CuAu-I ordered In0.5Ga0.5As, Ga_As center, atomically ordered alloy, global-minimum geometry for each charge state q by DD-r²SCAN (remark: not checked against measurements) => lowest principal value of the elastic dipole (positive if it expands the crystal) (charge 0) -9.9 eV, middle principal value of the elastic dipole (positive if it expands the crystal) (charge 0) 5.2 eV, highest principal value of the elastic dipole (positive if it expands the crystal) (charge 0) 6.6 eV
wurtzite BeO [P63mc], interstitial H next to interstitial H, in its lowest form at each charge by r2SCAN (remark: not checked against measurements) => lowest principal value of the elastic dipole (positive if it expands the crystal) (charge 0) 9.4 eV, middle principal value of the elastic dipole (positive if it expands the crystal) (charge 0) 9.4 eV, highest principal value of the elastic dipole (positive if it expands the crystal) (charge 0) 9.7 eV